Calculated properties

r2SCAN ΔSCF on r2SCAN+rVV10 geometries predicts that an N atom (bonded to O of the surface) of reacted NF3 (split into NO (with O from the slab, with no bond to the surface) and 3 × F (on Ga)) on bare β-Ga2O3(010) (coverage 0.73 per nm²) (remark: its lab check passed, but had no case like this; the surface is metastable, as it has a lower form; other products may be lower; less sure, as electrons probably drifted into a level that the hole pulls down; functionals disagree widely) has a core-level N 1s binding energy (from the vacuum level of the adsorbate-free surface, calibrated to one measured line) of 409.47 eV.
DD-RSH-CAM predicts that an iridium substitutional on titanium (IrTi) in tetragonal barium titanate (space group P4mm) (remark: the perfect host is probably unstable at 0 K; spin-orbit coupling matters here, and is left out; less sure for a partly filled d or f shell) has a transition level above valence band (+3/+2) of 0.61 eV, a transition level below conduction band (+3/+2) of 3.71 eV, a transition level above valence band (+2/+1) of 1.67 eV and a transition level below conduction band (+2/+1) of 2.65 eV.